Calculated properties

* Zn2Si2PAs3 (C2), +3% (001) biaxial strain: r2SCAN+D4 (remark: without LO-TO splitting) highest optical phonon frequency at Γ 427 cm-1
* AlZn2MgCa (I-4m2): DFT (PBEsol) compression modulus 54 GPa
* WTa2B6 (R-3m): LDA (VWN) DOS near E_F (about ±0.2 eV) 0.382 states/eV per atom
* Ag3VSSe3 (R3m): DFT (PBEsol) C13 22.89 GPa, C33 40.84 GPa, C44 14.69 GPa, ν (Hill average) 0.326, polycrystalline longitudinal elastic wave velocity v_l 2.868 km/s, speed of sound (shear waves, polycrystal) 1.457 km/s
* CdCu2SiSe4 (Pmn21), +2% [100] uniaxial strain, lateral dimensions fixed: hybrid DFT (HSE06) calculated energy band gap 1.5 eV
* ordered AlAs0.4Sb0.6 (I-4m2): PET-OMAD-S (machine-learned potential) compression modulus 55 GPa
* GaTl2In3Pd6 (Cmmm): DFT (r2SCAN) (remark: without LO-TO splitting) highest optical phonon frequency at Γ 195 cm-1
* Ni2Ta (Fd-3m): mBEEF DOS near E_F (about ±0.4 eV) 1.190 states/eV per atom
* MgCd2Zn2O5 (R3m), +2% biaxial strain in the (10-10) plane: DFT (PBEsol) E_strained − E_unstrained 5.268 meV atom⁻¹, avg. in-plane stress (+ = tension) 3.144 GPa
* Ni5Pt (P-6m2), same cell size and shape as CoNi5: hybrid DFT (HSE06) DOS near E_F (about ±0.2 eV) 0.364 states/eV per atom, spin polarisation near the Fermi level -38.26 %, maximum atom-resolved spin moment 0.919 μ_B
* MnCoAl4 (P4/mmm): DFT (r2SCAN) total magnetic moment per atom 0.3 μB per atom
* GaNaCs2Br6 (Fm-3m): DFT (r2SCAN) formation energy per atom -1.7 eV/atom
* Ti4Ni4In2BiSb (I-4), -0.5% biaxial strain in the (001) plane: hybrid DFT (HSE06) minimum optical phonon frequency ω_min at the Γ point (imaginary modes negative) 92.53 cm-1
* Na2LiGaI4 (I4/mmm): DFT (PBEsol) calculated energy band gap 1.8 eV
* Zn4W2Ti3Sc3 (I4/mmm): optB88-vdW total magnetic moment per atom 0.1 μB per atom
* Li2BF5 (I41/amd): vdW-DF-cx calculated energy band gap 7.8 eV
* rutile IrO2, +1% [100] uniaxial strain: DFT (PBEsol) DOS near E_F (about ±0.2 eV) 0.476 states/eV per atom, ħω_p (directional average) 3.938 eV, orientationally averaged ρλ figure of merit 11.87 10⁻¹⁶ Ω m², E_strained − E_unstrained 0.327 meV atom⁻¹, applied uniaxial stress (σ > 0 for tension) 1.004 GPa
* greenockite (CdS), +3% (0001) biaxial strain: DFT (r2SCAN) unit-cell parameter a 4.293 angstrom, c lattice constant 6.573 angstrom, mass density 4.574 g/cc, mean nearest-neighbour (NN) spacing 2.570 angstrom, shortest Cd–neighbor distance in the first coordination shell 2.570 angstrom, longest Cd–neighbour distance in the first coordination sphere 2.580 angstrom [measured: unstrained CdS (greenockite, hexagonal, P63mc): density = 4.82 g/cm³; unstrained CdS (wurtzite, P63mc): a = 4.13, c = 6.74 Å (300 K)]
* AlTaTiN (P-6m2): PET-MAD-S 1.6 (machine-learned potential) mean atomic volume 13 Å^3/atom
* Mg2Se3S (Pm): DFT (PBEsol) (remark: doubtful: it relaxed to a cell whose proportions differ from the given one's by over 8%) mean atomic volume 23 Å^3/atom
* AlGaIn2P4 (Cm): DFT (r2SCAN) calculated energy band gap 1.6 eV [measured: Al0.25Ga0.25In0.5P (alloy, F-43m): band gap = 2.25 eV (disordered alloy, at direct-indirect crossover composition)]
* AlCd2LiSe4 (I-42m): hybrid DFT (HSE06) mass density 4.579 g/cc, mean nearest-neighbour (NN) spacing 2.486 angstrom, unit-cell parameter a 6.023 angstrom, c lattice constant 11.49 angstrom, mean Li-site bond distance (CN = 4) 2.587 angstrom
* TiTaGe (P-62m): hybrid DFT (HSE06) (remark: doubtful: it includes the strain energy of another functional's geometry) formation energy per atom -0.6 eV/atom
* ZrHfLu2N2O4 (C2): DFT (PBEsol) static relative permittivity 37